[DD-RSH-CAM] zinc blende ZnS (space group F-43m), point defect Si_i (remark: a lower state may be missing; the guest may have taken a host atom's site; this method missed its lab check): transition level ε(2+/0) measured from the VBM = 2.52 eV, transition level ε(2+/0) measured down from the CBM = 1.58 eV
[HSE06] C (space group Fd-3m), N on C's site next to interstitial H, net spin 1 μB at charge +1 and 0 μB at charge 0: transition level ε(+/0) measured from the VBM = 0.82 eV, transition level ε(+/0) measured down from the CBM = 4.48 eV